DFT results

At the G₀W₀@PBEsol level, CoFe2Rh in Fm-3m shows a G0W0/PBEsol hot-electron lifetime at 2 eV of 2.0 fs, a hot-electron inelastic scattering length at 2 eV by G0W0 starting from PBEsol of 1.6 nm, a hot-electron inelastic scattering length at 5 eV by G0W0 starting from PBEsol of 1.1 nm, a quasihole lifetime at 2 eV from one-shot GW on top of PBEsol of 4.9 fs, a PBEsol+G₀W₀ inelastic mean free path (IMFP) of 2 eV holes of 0.9 nm and a ratio of majority-spin to minority-spin electron inelastic mean free paths at 2 eV (G0W0 on PBEsol) of 18.1.
At the G₀W₀@PBEsol level, Fe3Ni2 in R-3m shows a G0W0/PBEsol hot-electron lifetime at 2 eV of 2.4 fs, a hot-electron inelastic scattering length at 2 eV by G0W0 starting from PBEsol of 0.9 nm, a hot-electron inelastic scattering length at 5 eV by G0W0 starting from PBEsol of 1.1 nm, a quasihole lifetime at 2 eV from one-shot GW on top of PBEsol of 2.3 fs, a PBEsol+G₀W₀ inelastic mean free path (IMFP) of 2 eV holes of 0.4 nm and a ratio of majority-spin to minority-spin electron inelastic mean free paths at 2 eV (G0W0 on PBEsol) of 29.3.
At the G₀W₀@PBEsol level, Fe3Hf in P63/mmc shows a G0W0/PBEsol hot-electron lifetime at 2 eV of 4.0 fs, a hot-electron inelastic scattering length at 2 eV by G0W0 starting from PBEsol of 0.6 nm, a hot-electron inelastic scattering length at 5 eV by G0W0 starting from PBEsol of 0.4 nm, a quasihole lifetime at 2 eV from one-shot GW on top of PBEsol of 3.5 fs, a PBEsol+G₀W₀ inelastic mean free path (IMFP) of 2 eV holes of 0.4 nm and a ratio of majority-spin to minority-spin electron inelastic mean free paths at 2 eV (G0W0 on PBEsol) of 4.4.
At the G₀W₀@PBEsol level, PoTe in Fm-3m (start: PBEsol) shows a G0W0/PBEsol hot-electron lifetime at 2 eV of 5.1 fs, a hot-electron inelastic scattering length at 2 eV by G0W0 starting from PBEsol of 5.6 nm, a quasihole lifetime at 2 eV from one-shot GW on top of PBEsol of 5.8 fs, a PBEsol+G₀W₀ inelastic mean free path (IMFP) of 2 eV holes of 6.2 nm and a hot-electron inelastic scattering length at 5 eV by G0W0 starting from PBEsol of 5.2 nm.
At the G₀W₀@PBEsol level, HgNbS2 in P63/mmc (start: PBEsol) shows a G0W0/PBEsol hot-electron lifetime at 2 eV of 11.2 fs, a hot-electron inelastic scattering length at 2 eV by G0W0 starting from PBEsol of 5.6 nm, a quasihole lifetime at 2 eV from one-shot GW on top of PBEsol of 3.2 fs, a PBEsol+G₀W₀ inelastic mean free path (IMFP) of 2 eV holes of 1.1 nm and a hot-electron inelastic scattering length at 5 eV by G0W0 starting from PBEsol of 0.9 nm.
According to G₀W₀@PBEsol, CoFe2 in P-3m1 has a G0W0/PBEsol hot-electron lifetime at 2 eV of 4.3 fs, a hot-electron inelastic scattering length at 2 eV by G0W0 starting from PBEsol of 1.2 nm, a hot-electron inelastic scattering length at 5 eV by G0W0 starting from PBEsol of 1.2 nm, a quasihole lifetime at 2 eV from one-shot GW on top of PBEsol of 5.1 fs, a PBEsol+G₀W₀ inelastic mean free path (IMFP) of 2 eV holes of 0.9 nm and a ratio of majority-spin to minority-spin electron inelastic mean free paths at 2 eV (G0W0 on PBEsol) of 24.5.
According to G₀W₀@PBEsol, AuCo3Fe8 in P4/mmm (start: PBEsol) has a G0W0/PBEsol hot-electron lifetime at 2 eV of 3.3 fs, a hot-electron inelastic scattering length at 2 eV by G0W0 starting from PBEsol of 1.0 nm, a quasihole lifetime at 2 eV from one-shot GW on top of PBEsol of 4.1 fs, a PBEsol+G₀W₀ inelastic mean free path (IMFP) of 2 eV holes of 0.5 nm, a hot-electron inelastic scattering length at 5 eV by G0W0 starting from PBEsol of 1.2 nm and a ratio of majority-spin to minority-spin electron inelastic mean free paths at 2 eV (G0W0 on PBEsol) of 37.6.
At the G₀W₀@PBEsol level, half-Heusler CoSbV (start: PBEsol) shows a G0W0/PBEsol hot-electron lifetime at 2 eV of 1.7 fs, a hot-electron inelastic scattering length at 2 eV by G0W0 starting from PBEsol of 0.9 nm, a quasihole lifetime at 2 eV from one-shot GW on top of PBEsol of 4.8 fs, a PBEsol+G₀W₀ inelastic mean free path (IMFP) of 2 eV holes of 0.6 nm and a hot-electron inelastic scattering length at 5 eV by G0W0 starting from PBEsol of 1.0 nm.
At the G₀W₀@PBEsol level, Mn3Ta2V in P-3m1 (start: PBEsol) shows a G0W0/PBEsol hot-electron lifetime at 2 eV of 6.5 fs, a hot-electron inelastic scattering length at 2 eV by G0W0 starting from PBEsol of 1.8 nm, a quasihole lifetime at 2 eV from one-shot GW on top of PBEsol of 6.1 fs, a PBEsol+G₀W₀ inelastic mean free path (IMFP) of 2 eV holes of 1.5 nm and a hot-electron inelastic scattering length at 5 eV by G0W0 starting from PBEsol of 0.7 nm.